First-principles data

Formula & Symmetry & Method & Remark & Energy of mixing from SnSi4C5 and SnGe4C5 in the I-4m2 structure [meV/atom] \\
\hline
monoclinic Sn$_2$Si$_3$Ge$_5$C$_{10}$ & C2, No. 5 & LDA & doubtful: it includes the strain energy of another functional's geometry & 7.654 \\